Simulation summary

We ran DFT-HSE06 on the (101) facet of RhPd4Zn5 (P4/mmm) (11.9 Å thick) (remark: doubtful: it includes the strain energy of another functional's geometry) and found that its surface formation energy is 1.72 J m-2.

When the (010) facet of SrMgSn (Pnma) (9.7 Å thick) is calculated with DFT-HSE06 (remark: doubtful: it includes the strain energy of another functional's geometry), the surface formation energy is 0.78 J m-2.

When the (100) facet of HfNiGe (Pnma) (12.9 Å thick) is calculated with r2SCAN+rVV10 (remark: doubtful: it includes the strain energy of another functional's geometry), the surface formation energy is 2.69 J m-2.

When the (10-10) facet of Mo2GaC MAX phase (5.3 Å thick) is calculated with PET-MAD-S 1.6 (machine-learned potential), the surface formation energy is 2.30 J m-2.